First-principles data

Task: estimate the r2SCANh result for hexagonal LuInO3 (P63cm, No. 185).
Answer: mean atomic volume 13.5 A^3/atom

Q: What does DFT (r2SCAN) give for Er3Co2Ga9 (Immm) (remark: 4f levels left out)?
A: The computed E_gap is 0.00 eV.

Q: What does DD-r2SCANH with spin-orbit coupling give for cubic Mg3CdSe4 (P-43m, No. 215)?
A: The computed E_gap is 3.64 eV.

Task: estimate the RPBE result for stannite Cu2CdSnSe4(102) surface (slab: large) (remark: relaxed again to a volume 9% larger than its try's).
Answer: DFT-RPBE OH adsorption energy -0.16 eV, DFT-RPBE OOH adsorption energy 3.29 eV and difference in adsorption energies ΔΔE_ads(OH − OOH) at the RPBE level -3.451 eV